- cubic SrSnO3 (1 0 0) surface (Pm-3m): DFT-r2SCAN surface energy 1.3 J/m2
- Sc3Mo4N8 (0001) surface (P6_3/mmc): DFT-r2SCAN surface energy 2.1 J/m2
- InAl(BO3)2 (C2), neutral O monovacancy (VO): DFT-r2SCAN change of the net moment by a vacancy 0.00 μB
- Hf2Ti2N3 (C2/m): DFT-r2SCAN density 9.79 g/cm³, energy above competing phases 0 meV/atom, cohesive energy 6.98 eV/atom, states at Fermi level 0.42 per eV per atom
- YAuO2 (R-3m): DFT-r2SCAN shear modulus 28 GPa, Young's modulus 79 GPa
- Zn23Be2S24 (P1), neutral Zn vacancy, Zn-rich: DFT-r2SCAN formation energy 0.6 eV
- Ca(BF4)2 (I4_1/acd): DFT-r2SCAN formation energy -3.4 eV/atom
- YPa3N6 (Ia-3): DFT-r2SCAN volume 16 Å³/atom
- Ti12Ta6Sn5C12Sb4 (P-62m): DFT-r2SCAN bulk modulus 122 GPa
- MgV2Si21O48 (C2): r2SCAN+rVV10 volume 13 Å³/atom
- MnZr4N5 (I4/m): DFT-r2SCAN density 6.87 g/cm³, energy above competing phases 12 meV/atom, cohesive energy 6.68 eV/atom, states at Fermi level 0.20 per eV per atom
- Fe4Co2GaBi2 (Cmcm): DFT-r2SCAN magnetic moment 1.7 μB/atom
- Ba7SiO4(BO3)3Br (P6_3mc): DFT-HSE06 calculated band gap 5.7 eV
- ScVFe2 (2 2 1) surface (Fm-3m): DFT-r2SCAN (remark: perhaps lowered by a distortion) surface energy 1.8 J/m2
- K2HgTe (Fm-3m): DFT-HSE06 calculated least direct gap 2.38 eV
- Ca7BeMn8Te8O48 (P1): r2SCAN+U shear modulus 60 GPa, Young's modulus 152 GPa